Computed values

Q: What does HSE06+SOC give for a Eu_La center in hexagonal lanthanum oxide in P-3m1, trigonal (1 out of 18)?
A: The calculated gap between filled and empty levels is 3.498 eV, the net spin moment of the cell is 5.949 μB, the largest spin moment on one atom is 5.862 μB and the largest orbital moment on one atom, in size is 1.224 μB.

Task: estimate the TM result for AlInB6N6P2 in C2 (remark: doubtful: it includes the strain energy of another functional's geometry).
Answer: energy of mixing from AlB3N3P and InB3N3P in the Imm2 structure -14.05 meV/atom

Task: estimate the HSE06 result for the (100) surface of KGeF3 in P2_1/m, monoclinic (film thickness 13.5 Å).
Answer: electron affinity 0.99 eV

Q: What does MS0 give for HfNbSnS6 in P312, trigonal?
A: The density of states within about 0.2 eV of the Fermi level is 0.231 states/eV per atom.

Q: What does AM05 give for SrMg2PtSi in I4mm?
A: The density of states within about 0.4 eV of the Fermi level is 0.438 states/eV per atom.

Task: estimate the PBEsol result for the (100) surface of Ba3Sr2Ca in Cmmm, orthorhombic (film thickness 13.3 Å) (remark: doubtful).
Answer: density of states within about 0.2 eV of the Fermi level 1.266 states/eV per atom

Task: estimate the PBEsol result for a Cu_Au center in Pt3Au in Pm-3m, cubic (1 out of 8).
Answer: density of states within about 0.4 eV of the Fermi level 1.069 states/eV per atom

Q: What does HSEsol give for Ca3Cu2Zn2Sb4 in P-3m1, trigonal (remark: doubtful: the average over energy may be far from the value at the Fermi level itself, and can even change the other way)?
A: The density of states within about 0.4 eV of the Fermi level is 0.027 states/eV per atom.

Q: What does optB88-vdW give for a Te_Zn center in zinc metasilicate (ZnSiO3) in Ibam, orthorhombic (1 out of 8) (remark: doubtful)?
A: The calculated widest gap near the Fermi level is 2.062 eV.

Q: What does SG4 give for Zr4C2SbS in P-6m2, hexagonal?
A: The density of states within about 0.2 eV of the Fermi level is 0.364 states/eV per atom.

Task: estimate the BLYP result for the (110) surface of Ti4AuZn in P4/mmm, tetragonal (film thickness 8.5 Å).
Answer: density of states within about 0.2 eV of the Fermi level 1.540 states/eV per atom

Q: What does r²SCAN+rVV10 give for Ni2TeSe3 in R-3m?
A: The energy of formation is -0.28 eV per atom.

Task: estimate the r²SCAN+D3(BJ) result for SnAsSe3 in R3m.
Answer: volume 24.3 Å³ per atom

Task: estimate the mTASK result for the (010) surface of RbHg2InTe4 in I222, orthorhombic (film thickness 4.4 Å).
Answer: ionization potential 5.55 eV

Task: estimate the WC result for a Ni_Rh center in Sr3InRhO6 in R-3c, rhombohedral (1 out of 4).
Answer: net spin moment of the cell 1 μB and largest spin moment on one atom 0.769 μB

Q: What does PBEsol give for Sc2AlIn3N6 in P31m, trigonal?
A: The energy of formation is -0.82 eV per atom.

Q: What does r2SCAN give for a Ge_Si center (site 1 of 2) in ordered Mg0.5Zn1.5RhSi in P3m1, trigonal (1 out of 8)?
A: The density of states within about 0.4 eV of the Fermi level is 0.195 states/eV per atom.

Task: estimate the r2SCAN result for PtCu6Zn in P-6m2, hexagonal.
Answer: density of states within about 0.4 eV of the Fermi level 0.330 states/eV per atom

Task: estimate the r2SCAN result for Ni substituting for Mn in V3MnGa2C2 in P3m1 (1 in 4).
Answer: lattice constant a 2.921 Å, lattice constant c 12.65 Å, mean distance from the doped site to its 3 nearest neighbours 2.013 Å and change in volume per atom -0.370 %

Q: What does HSE06 give for the (100) surface of GaAl4PAs4 in Imm2 (8.0 Å film)?
A: The surface energy is 0.81 J/m².

Q: What does r2SCAN give for RhCo3 in P6_3/mmc, hexagonal?
A: The lowest optical phonon at the zone centre (negative if imaginary) is 66.04 cm⁻¹.

Q: What does HISS give for Fe2Co3PdPt in Cm?
A: The volume is 13.8 Å³ per atom.

Task: estimate the r2SCAN result for the (11-20) surface of Sc2SbTe in R-3m, rhombohedral (film thickness 8.2 Å).
Answer: work function 3.70 eV

Q: What does HSE06 give for V substituting for Hf (site 1 of 4) in TiHf4NbC6 in P3m1 (1 in 16)?
A: The density of states within about 0.4 eV of the Fermi level is 0.156 states/eV per atom.